{"compound": "rhombohedral Al1 F6 In1 Na2", "space_group": "R3", "method": "hybrid DFT (HSE06)", "calculated energy band gap [eV]": 4.68}
{"compound": "rhombohedral In1 Se1 Te1 Y1", "space_group": "R3m", "method": "hybrid DFT (HSE06)", "calculated energy band gap [eV]": 0.84}
{"compound": "monoclinic O12 Os2 Y5", "space_group": "C2/m", "method": "DFT (r2SCAN)", "calculated energy band gap [eV]": 0.54}
{"compound": "triclinic C20H12FeN8Pd", "space_group": "P-1", "method": "r2SCAN+rVV10", "calculated energy band gap [eV]": 1.67}
{"compound": "cubic Cl6 Fr2 Na1 Pm1", "space_group": "Fm-3m", "method": "hybrid DFT (HSE06)", "remark": "4f levels left out", "calculated energy band gap [eV]": 6.36}
{"compound": "trigonal Nb2 O8 Rb3 Sc1", "space_group": "P-3m1", "method": "hybrid DFT (HSE06)", "calculated energy band gap [eV]": 5.61}
{"compound": "ZnScRhO4", "space_group": "Imma", "method": "hybrid DFT (HSE06)", "calculated energy band gap [eV]": 2.64}
{"compound": "tetragonal Co1 Ge2 Ir1 Sr1", "space_group": "I-4m2", "method": "hybrid DFT (HSE06)", "calculated energy band gap [eV]": 0.00}
{"compound": "monoclinic Cl3 Ga1 Hg1", "space_group": "P2_1", "method": "hybrid DFT (HSE06)", "calculated energy band gap [eV]": 3.71}
{"compound": "monoclinic Ac2 Fe1 Mg1 O6", "space_group": "C2/m", "method": "hybrid DFT (HSE06)", "calculated energy band gap [eV]": 1.51}
{"compound": "RhPtZn6", "space_group": "Pmm2", "method": "DFT (r2SCAN)", "calculated energy band gap [eV]": 0.00}
{"compound": "tetragonal K1 Na2 O4 Ta1", "space_group": "I-42m", "method": "hybrid DFT (HSE06)", "calculated energy band gap [eV]": 5.67}